{"formula": "CdCoO₂", "sg": "No. 166", "xc": "PET-OMat-S (machine-learned potential)", "K0 [GPa]": 140}
{"formula": "Cu", "case": "(0001)-oriented film, t ≈ 8 Å, outermost Cu atoms replaced with Pd", "xc": "r2SCAN meta-GGA", "work function φ [eV]": 5.16}
{"formula": "NaLiTaNbO₆", "sg": "No. 146", "xc": "DFT (PBEsol)", "formation energy per atom [eV per atom]": -2.64}
{"formula": "Li₂Ga₂SiGe", "sg": "No. 115", "xc": "PET-OMat-S (machine-learned potential)", "G_Hill [GPa]": 40.94, "Young's modulus E in the Hill approximation [GPa]": 100.5, "ΔE_mix vs. F4̄3m LiGaSi and F4̄3m LiGaGe [meV atom⁻¹]": 2.289, "polycrystalline Poisson's ratio ν (Hill average)": 0.227, "polycrystalline P-wave velocity [km/s]": 5.359, "shear sound speed (polycrystalline) [km/s]": 3.186}
{"formula": "Cs", "sg": "P63/mmc", "case": "Rb substituting for Cs, 1 in 36", "xc": "PET-OMat-S (machine-learned potential)", "substitutional energy [eV]": 0.00}
{"formula": "Ga₂Al₃P₄As(112̄0) slab", "sg": "No. 160", "case": "7.8 Å slab", "xc": "r2SCAN+rVV10", "remark": "doubtful: it includes the strain energy of another functional's geometry", "surface energy per unit area [J/m²]": 1.07}
{"formula": "GaP", "sg": "R-3m", "case": "(0001) surface, 19.3 Å film", "xc": "PBE+D3", "surface energy per unit area [J/m²]": 1.63, "lab value": "GaP (zinc-blende, F-43m): surface energy = 1.9 J/m² ((110) face)"}
{"formula": "HfSn₂GeO₈", "sg": "No. 71", "case": "neutral vacancy on the O sublattice (VO) (next to 1 Hf and 2 Sn), 24-atom supercell, elemental reference states", "xc": "MACE-MPA-0 (machine-learned potential)", "defect formation energy [eV]": 4.32}
{"formula": "Si₂GeC", "sg": "No. 115", "xc": "DFT-LDA", "DOS within ~0.4 eV of EF [states/eV per atom]": 0.167}
{"formula": "cubic BAs", "case": "neutral B-on-As antisite (BAs), 54-atom supercell, B-rich conditions", "xc": "PET-MAD-S 1.6 (machine-learned potential)", "defect formation energy [eV]": 2.15}
{"formula": "ThPtPb", "sg": "No. 189", "xc": "rev-vdW-DF2", "theoretical bandgap energy [eV]": 0.00}
{"formula": "In3SbAs2", "sg": "Cmc21", "xc": "DFT (PBEsol)", "average volume per atom [Å³ per atom]": 30.2}
{"formula": "wurtzite AlN", "sg": "P63mc", "case": "(11-20) surface, 4.7 Å film", "xc": "DFT (PBE)", "electron affinity (EA) [eV]": 3.34, "lab value": "AlN (P63mc): electron affinity = 1.9 eV"}
{"formula": "Bi₄Te₃SSe₂", "sg": "No. 6", "xc": "r2SCAN+D4", "remark": "doubtful: it includes the strain energy of another functional's geometry", "ΔE_mix vs. P2/m Bi₂Te₂Se and P2/m Bi₂S₂Se [meV atom⁻¹]": 21.80}
{"formula": "Ni₂Al₅", "sg": "No. 139", "xc": "DFT (PBEsol)", "formation energy per atom [eV per atom]": -0.39}
{"formula": "AuS", "sg": "P63mc", "case": "(10-10) surface, 13.2 Å film", "xc": "DFT (PBEsol)", "surface energy per unit area [J/m²]": 0.20}